(001)-oriented rock-salt MgO/ZnO superlattice, P4/mmm symmetry, alternating blocks of 3 and 1 cation planes, mechanically free
functional: r2SCAN+rVV10
remark: not checked against measurements
mean distance between magnesium and its coordinating neighbours: 2.101 Å
shortest Mg bond length: 2.079 Å
effective number of neighbours coordinating magnesium: 6
maximum Mg displacement from the ideal position: 0.00 Å
mean distance between zinc and its coordinating neighbours: 2.111 Å
shortest Zn bond length: 2.104 Å